Calculated properties

| Formula | Space group | System | Theory | Remark | Result |
|---|---|---|---|---|---|
| slab model of the orthorhombic Pca21 ZrO2 (001) surface (free-standing, 6 cation layers) | - | polar axis c, 1×2 cell, with 2 × (OH⁻ added on the positive face and H⁺ added on the negative face), doped with 1 N for O and 1 F for O per 53 Å² cell, dopants in the outermost cation layer at the polarization's positive face | r²SCAN+rVV10 | not checked against measurements; includes a lasting rearrangement of the host | mean doping-induced bond-vector change in cation layer 1 from the positive polar face 0.07 Å; mean doping-induced bond-vector change in cation layer 2 from the positive polar face 0.03 Å; mean doping-induced bond-vector change in cation layer 3 from the positive polar face 0.01 Å; mean doping-induced bond-vector change in cation layer 4 from the positive polar face 0.01 Å; mean doping-induced bond-vector change in cation layer 5 from the positive polar face 0.00 Å; mean doping-induced bond-vector change in cation layer 6 from the positive polar face 0.00 Å |
| cation-deficient rocksalt Zn0.67Mg0.33O with 4.17% Zr and 4.17% compensating vacancies on the cation sublattice | - | no applied stress, one SQS realization with cell contents Zn28Mg16Zr2O48 | DFT (PBEsol) | the same calculation in r2SCAN+rVV10 missed its lab check | energy above the wurtzite phase 15.3 meV per formula unit |
| bare CoSi2(111), ending in a Si-Co-Si trilayer | - | F atom (in C4F5; bonded to C; one of 5 alike) of reacted hexafluorobutadiene (split into C4F5 (on Co and Si) and F (on Si)), coverage 0.91 per nm² | RPBE ΔSCF on r²SCAN+rVV10 geometries | not checked against measurements; other products may be lower | core-level F 1s binding-energy shift (relative to F bonded to C in gaseous C4F6, a weighted mean over 6 such atoms, after adding the adsorbate-free surface's work function) -4.00 eV |
| bare Mo(110) slab | - | Si atom (bonded to 2 H, and to 4 Mo of the surface) of intact adsorbed SiH2, surface coverage 0.89 nm⁻² | PBEsol ΔSCF on r²SCAN+rVV10 geometries | its lab check passed, but had no case like this; at best metastable, as a reacted form is lower | Si 2p3/2 core-level binding energy (CLBE, Fermi-level reference, aligned to one measured peak) 99.28 eV |
| Ni | Fm-3m | free-standing 0.46 nm diameter [110] nanowire, 4 atoms per repeat | DFT (PBEsol) | - | fraction of bulk bonds broken in the ideal cut (bond cutoff 2.94 Å) 46 %; fraction of undercoordinated atoms in the ideal bulk-cut structure 100 % |
| amorphous oxide with a metal composition of In:Ga:Zn = 1:3:6 | - | O atom (of a hydroxyl; neighbours In at 2.10 Å (which has 5 O), Zn at 2.26 Å (5 O), In at 2.28 Å (5 O); H at 0.990 Å; 0.99 Å from the defect) at an O vacancy holding two H (charge +2; as one H on metal and a hydroxyl; the missing O was bonded to 3 In and 1 Zn; nearest metals In at 2.2 Å, In at 2.4 Å, Zn at 2.5 Å, In at 3.1 Å and In at 3.2 Å) | HSE06 ΔSCF on r²SCAN geometries | a learned potential made the glass; without the cell's charged background, about 0.2 eV higher per unit of positive charge | ΔEB(O 1s) with respect to the pristine-film O average 1.17 eV |
| amorphous In-Ga-Zn oxide (In:Ga:Zn = 1:1:2) | - | Ga atom (bonded to 5 O; 3.32 Å from the defect) at an O vacancy (charge +2; the missing O was bonded to 4 In; nearest metals In at 2.3 Å, In at 2.4 Å, In at 2.4 Å, Zn at 2.8 Å and In at 3.3 Å) | LAK on r²SCAN geometries | such values missed their lab check; a learned potential made the glass; includes a lasting rearrangement of the glass | gallium-71 quadrupolar coupling C_Q 16.8 MHz |
| gallium(III) arsenide (GaAs) | - | arsenic antisite on the gallium site neighboring a tellurium substitutional on arsenic, charge 0, spin 1/2, about C3v symmetry, nucleus: Ga with 4 As at 2.45 to 2.46 Å, 3.18 Å from the atom with the most spin, mean of 3 alike | r²SCAN on HSE06 geometries | rough, as it's sensitive to the k-mesh; the isotropic part lacks core polarization; in a test radical the isotropic part was over 25% off the all-electron value | isotropic hf interaction constant a of ⁶⁹Ga -10.6 MHz; b(⁶⁹Ga) (axial hf term, A∥ = a + 2b) -1.61 MHz |
| the gas-phase silylation PtCl2(CO)2 + SiHCl3 → Pt(SiCl3)Cl(CO)2 + HCl | - | - | PBE0-D3(BJ)//ωB97X-D3(BJ) | not checked against measurements; a lower saddle may exist | enthalpy of the singlet transition state for step 1 of 2 relative to the separated reactants at 298 K 114.8 kJ mol⁻¹ |
| the gas-phase reaction TiI4 + NH3 → TiI3(NH2) + HI | - | - | ωB97M-V//PBE0-D3(BJ) | not checked against measurements | Gibbs free energy of reaction at 500 K and 1 bar 26 kJ mol⁻¹; Gibbs free energy of reaction at 700 K and 1 bar 17 kJ mol⁻¹ |
| amorphous Ga-Zn mixed oxide with a molar Ga-to-Zn ratio of 1:2 | - | O atom (bonded to 1 Ga and 2 Zn at 1.87 to 1.96 Å), defect-free, melt-quenched sample 5 | DFT (r2SCAN) | such values missed their lab check; a learned potential made the glass | ¹⁷O quadrupole coupling constant (C_Q) 3.56 MHz; electric field gradient asymmetry parameter 0.08 |
| β-silicon nitride | P63/m | lead substitutional on silicon, defect charge q = 0, n_def = 1 × 10^20 cm^-3, T = 300 K, RTA solution | r²SCAN + T-matrix and Boltzmann transport | this method missed its lab check; this method makes the pure crystal's conductivity far too high | frequency at which the cumulative κL reaches 50% of its total 5.7 THz; cutoff phonon mean free path for 50% accumulation of κ_lat 39 nm |
| surface reaction HCO(ads) → CH(ads) + O(ads) on Al/Co-terminated CoAl(110) initially covered with Al(CH3) at 3.3 per nm² | - | A = 0.91 nm² | r²SCAN+rVV10//rev-vdW-DF2 | not checked against measurements; the energy of spin polarization is rev-vdW-DF2's; the program warned about an electronic state; the slab's lower magnetic state isn't used | energy of reaction with all species adsorbed separately -0.86 eV |
| α-cristobalite SiO2(101) with a single-silanol density of 4.9 nm⁻² | - | band of the O-H stretch of OH bonded to Si (one mode per cell) at the reacting site before the step O-SiMe3* + WF6 → O-WF5* + SiMe3F (earlier: SiMe3(NMe2) binds at O-H and loses NMe2 as HNMe2), simulation cell of 1.6 nm² | rev-vdW-DF2 | - | ⟨d⟩ of the stretching bonds 0.974 Å |
| adsorbed Mo monomer at a type-B step (triangular microfacet) on Os(0001) | - | - | transition-state theory on PBEsol with r²SCAN+rVV10's prefactor | the same calculation in r2SCAN+rVV10 missed its lab check on barriers | on-terrace surface-diffusion hopping rate per path at 25 °C 10 s⁻¹; on-terrace surface-diffusion hopping rate per path at 100 °C 2100 s⁻¹; on-terrace surface-diffusion hopping rate per path at 250 °C 910000 s⁻¹; on-terrace surface-diffusion hopping rate per path at 400 °C 2.6e+07 s⁻¹ |
| intermediate in the aqueous oxidation of the Ge-Si bond of GeH(SiH3)2-SiH3 (a cluster model of SiGe) by H2O2 with HF | - | 3 further explicit waters, etchant at 1 mol/L, its parts already together, multistep oxidation; at this point: with the bond whole | ωB97M-V/SMD//B3LYP-D4 | - | Wiberg bond index (WBI) for the Ge-Si bond to the departing group 0.95; intrinsic atomic orbital partial charge on the central germanium atom -0.13 e; intrinsic atomic orbital (IAO) charge of the departing silicon 0.54 e |
| 3R-MoS2 | R3m | K on Mo's site | r²SCAN+rVV10 with HSE06 band edges | a charge may not be stable; an unsure finite-size correction | (2-/3-) charge transition level above the VBM 1.31 eV; (2-/3-) charge transition level below the CBM 0.11 eV |
| adsorbed Cr monomer at a type-B step (triangular microfacet) on Cu(111) | - | - | r²SCAN+rVV10 | - | closest Cu contact distance at the base of the step 2.57 Å; adatom Bader charge at the step's foot 0.58 e; absolute value of the Hirshfeld magnetic moment at the step's foot 4.39 μ_B |
| amorphous Ga-Zn mixed oxide with a molar Ga-to-Zn ratio of 2:1 | - | Zn atom (bonded to 3 O at 1.91 to 1.96 Å), defect-free, melt-quenched sample 4 | DFT (r2SCAN) | such values missed their lab check; a learned potential made the glass | ⁶⁷Zn quadrupole coupling C_Q (eQV_zz/h) 43.5 MHz; electric field gradient asymmetry parameter 0.20 |
| reaction Rh(C2H4)2(acac)* → Rh(CH3C(O)CHC(CH2)O)(C2H4)2* + H* on Rh(211) precovered with 7.3 CO per nm² | - | 1.78 nm² cell, acac: acetylacetonate | rev-vdW-DF2 | this method missed its lab check on clean surfaces' barriers | activation energy from the adsorbed reactant 0.56 eV; ETS relative to the gas-phase reactant -1.04 eV |
| short-circuited TiN(111)/Al0.67Sc0.33N(0001)/TiN(111) capacitor with a wurtzite film and Ti-terminated electrodes | - | 8 cation planes thick, ordered alloy with zigzag chains of the rarer cation, rock-salt TiN strained to fit the film, abrupt single-domain model, with 1/3 H added for each outermost cation at its top interface, polarized toward the top interface, at the interface that the polarization points toward | r²SCAN+rVV10 | not checked against measurements; the electrode is strained by up to 5.6% | distance along the interface normal from the film's last cations to the 1st electrode layer 2.69 Å; buckling of the first electrode layer 0.17 Å; total Bader charge in the interface-side half of the electrode slab 2.09 e/nm²; average Bader charge of the film's outermost H atoms -0.77 e; average Bader charge of the film's outermost N atoms -2.23 e; maximum vertical offset Δz of the film's H from its outermost cations (positive toward the electrode) 1.69 Å |
| gas-phase ligand exchange TaH3Cp2 + AlCl3 → TaH2Cp2Cl + AlHCl2 | - | - | transition-state theory with Eckart tunneling on r²SCAN-D4//ωB97X-D3(BJ) | not checked against measurements; overstated, as the saddle lies below the reactants; the pair may be trapped as a complex | log10 k_HPL at 100 °C (k in cm³/molecule/s) -18.0; log10 k_HPL at 200 °C (k in cm³/molecule/s) -16.3; log10 k_HPL at 300 °C (k in cm³/molecule/s) -15.9; log10 k_HPL at 400 °C (k in cm³/molecule/s) -15.8 |
| oxidation of the Si-H bond of Si(SiH3)(OH)2-H by peracetic acid in HF-containing aqueous solution, Si(SiH3)(OH)2-H modelling Si | - | nonconcerted oxidation, 3 additional explicit H₂O, 1 M preformed etchant complex | ωB97M-V/SMD//B3LYP-D4 | this method missed its lab check | ΔG(separated reactants → reactant complex) at 25 °C 13.5 kJ mol⁻¹; free energy of activation from the separated reactants to the first transition state at 25 °C (Si–O bond formation with 3 hydrogen transfers) 61.2 kJ mol⁻¹; ΔG(separated reactants → intermediate adduct) at 25 °C 44.1 kJ mol⁻¹; ΔG‡_TS2 vs. infinitely separated reactants, H-O formation, Si-H and O-O scission, 4 H transfers, 25 °C 102.6 kJ mol⁻¹; free energy of the product complex with respect to the isolated reactants at 25 °C -463.5 kJ mol⁻¹ |
| SiO2 film on the Si(110) substrate | - | Si atom (bonded to 3 O at 1.62 to 1.63 Å and 1 Si at 2.55 Å; 1.3 Å from the defect's centre; 5.3 Å into the amorphous SiO2 from the other interface) at an O vacancy (charge 0; 5.5 Å into the amorphous SiO2 from the interface) in a stack | HSE06 ΔSCF | atoms' shifts narrowly missed their lab check; one small model of the interface; the frozen core made Si's shifts 12% too large in test molecules | change in the same atom's Si 2p binding energy on introducing the defect -0.56 eV |
| perovskite CaTiO3 with 1 K for Ca and 1 Nb for Ti in 8 formula units | - | one quasi-random cell, stress-free, space group P1 | HSE06 on r²SCAN+rVV10 geometries | not checked against measurements | calculated band gap Eg 3.84 eV |
| β-gallium(III) oxide | - | beryllium substitutional on gallium neighboring hydrogen in an interstitial position, charge +1, spin 1/2, on the Ga site with 4 O at a mean 1.84 Å, about C1 symmetry, nucleus: Ga with 4 O at 1.83 to 1.87 Å, 3.23 Å from the atom with the most spin | hybrid DFT (HSE06) | the isotropic part lacks core polarization | smallest-magnitude principal value of the ⁶⁹Ga hyperfine tensor -25.0 MHz; intermediate-magnitude principal value of the ⁶⁹Ga hyperfine tensor -26.4 MHz; largest-magnitude principal value of the ⁶⁹Ga hyperfine tensor -26.9 MHz |
| aluminum nitride (AlN) | - | lithium substitutional on aluminum, spin state with total moment 2 μB for defect charge 0 and 1 μB for defect charge -1 | DFT (r2SCAN) | such values missed their lab check | emission FWHM at 0 K for electron capture in charge state 0 0.42 eV |
| 3C-silicon carbide | F-43m | iron substitutional on silicon, 3C polytype, charge 0, spin 2, about C3v symmetry, nucleus: C with 3 Si at 1.86 to 1.89 Å and 1 Fe at 1.97 Å, 1.97 Å from the atom with the most spin, mean of 3 alike | r²SCAN on HSE06 geometries | may be spin-contaminated | atomic spin population (Voronoi partitioning) 0.138 electrons |
| Si4O5N2 film on the Si(001) substrate | - | Si atom (bonded to 2 O at 1.62 to 1.64 Å, 1 F at 1.67 Å and 1 N at 1.73 Å; bonded to the added F; 1.8 Å into the amorphous Si4O5N2 from the interface) at an O vacancy with added F (charge +1; 0.3 Å into the amorphous Si4O5N2 from the interface) in a stack | HSE06 ΔSCF | atoms' shifts narrowly missed their lab check; one small model of the interface; the frozen core made Si's shifts 12% too large in test molecules; includes this model's interface dipole | Si 2p core-level shift relative to the mean binding energy inside defect-free Si 5.31 eV |
| SiH3SiH2SiH2* dissociation to SiH3SiH2* and SiH2* on the mixed Ni/Si termination of NiSi(010) (b < a < c setting) | - | - | harmonic transition-state theory on RPBE//rev-vdW-DF2 | an adsorbate has partly split; the barrier may be far too high, as the path may not begin at the reactant's lowest pose | log10 k_fwd (s⁻¹) at 200 °C 6.5; log10 k_fwd (s⁻¹) at 300 °C 7.7; log10 k_fwd (s⁻¹) at 400 °C 8.5 |
| amorphous oxide with a metal composition of In:Ga:Zn = 3:1:2 | - | In atom (with a share of the trapped electrons; neighbours O at 2.23, 2.34, 2.36 and 2.60 Å; nearest metal In at 3.09 Å; 1.5 Å from the defect) at an O vacancy with one H 4.4 Å away (charge -1; as H on metal; the missing O was bonded to 3 In; the metals nearest to the vacant site are In at 1.5 Å, In at 2.2 Å, Ga at 2.5 Å, In at 2.7 Å and In at 3.5 Å) | HSE06 ΔSCF on r²SCAN geometries | not checked against measurements; a learned potential made the glass; it may ionize in a larger cell; metals trap two of the electrons, and in HSE06 such forms are almost never as stable as charge +1; includes a lasting rearrangement of the glass; without the cell's charged background, about 0.2 eV higher per unit of positive charge | ΔEB(In 3d) with respect to the pristine-film In average -0.43 eV |
| gas-phase protolysis Cu(acac)2 + (CH3)3CNH2 → Cu((CH3)3CNH)(acac) + Hacac | - | Hacac: acetylacetone (enol), acac: acetylacetonate | PW6B95-D3(BJ)//ωB97X-D3(BJ) | the same calculation in ωB97M-V missed its lab check on transition metals' reaction enthalpies | ΔrH(298 K) 92.8 kJ mol⁻¹ |